DFT results

ωB97M-V//r²SCAN+rVV10 predicts that the etch step (*Si)2Si(OH)2 + HF(g) → (*Si)SiF(OH)2 + *SiH (HF breaking the Si-Si back bond; once the site has reacted with 1 H2O) on Si(111) capped by a monolayer of H, one on each topmost Si (surface unit cell of 1.15 nm²) (remark: r2SCAN+rVV10 missed its lab check on barriers) has a barrier height measured from the adsorbed state of 1.72 eV, a TS energy relative to separated reactants of 1.26 eV and an activation barrier in the reverse direction of 2.51 eV.
RPBE//r²SCAN+rVV10 gives the etch step (*O)3Si(NH2) + H2O(g) → (*O)3Si(OH) + NH3(g) (H2O replacing NH2) on (101)-oriented α-cristobalite SiO2 with 4.9 single surface silanol groups per square nanometer (1.63 nm² supercell) (remark: r2SCAN+rVV10 missed its lab check on barriers) a barrier height ΔE‡ above the adsorbed pre-reaction complex of 1.53 eV, a barrier height relative to the separated reactants of 1.11 eV and an activation energy of the reverse reaction starting from the adsorbed products of 1.49 eV.